First-principles data

strontium disilicide (P63mc) by SOGGA => electronic density of states near the Fermi level (within about 0.2 eV) 0.154 states/eV per atom, Hill shear modulus 39.08 GPa, polycrystalline Young's modulus (Hill) 97.12 GPa, elastic tensor component C11 120.3 GPa, elastic tensor component C12 53.36 GPa, elastic tensor component C13 29.25 GPa
BaCaAuGa (R3m), constrained to the BaCaIrGa lattice by r2SCAN meta-GGA => 300 K lattice-scattering resistivity in the basal plane 109.9 μΩ·cm, ρph(300 K) along c 189.4 μΩ·cm, e-ph coupling constant 0.794, mean free path of electrons at room temperature 2.219 nm
TiMoS2Se2 (P-6m2) by rVV10 (remark: without LO-TO splitting) => maximum zone-center phonon frequency (no LO-TO splitting) 365 cm^-1
GeSiC (P3m1), uniaxial strain ε = -2% along [0001] by DFT (PBEsol) (remark: doubtful) => strain-induced change in total energy 3.839 meV per atom